| Compound | Symmetry | Theory | Result |
|---|---|---|---|
| W3In | Fm-3m, no. 225 | DFT (r2SCAN) | volumetric mass density 16.43 g/cm3; E_hull (compound itself excluded from the hull) 569 meV atom⁻¹; cohesive energy per atom 6.01 eV per atom; DOS at E_F 0.62 per eV per atom |
| Swarts reagent | Ama2, no. 40 | diffusion Monte Carlo on cohesion (with LDA's fixed nodes, against r2SCAN) | DMC correction to E_coh -0.02 eV per atom |